DFT results

Q: What does HSE06 (on a learned potential's structures, which DFT didn't relax again where its forces were small, with any size correction from that potential's own relaxations, and in HSE06's lattice) give for LaMnO3 [No. 62] (remark: here with no correction for the supercell's size)?
A: The migration barrier for interstitial Cu along the easiest path, by HSE06 is 1.23 eV.